DFT results

formula  space group  method  remark  excess enthalpy over a mechanical mixture of Pm Ti<sub>2</sub>Zr<sub>2</sub>Se<sub>7</sub>Te and Pm Ti<sub>2</sub>Mo<sub>2</sub>Se<sub>7</sub>Te [meV per atom]
monoclinic Ti<sub>2</sub>ZrMoSe<sub>7</sub>Te  Pm, No. 6  r2SCAN  doubtful: it includes the strain energy of another functional's geometry  35.93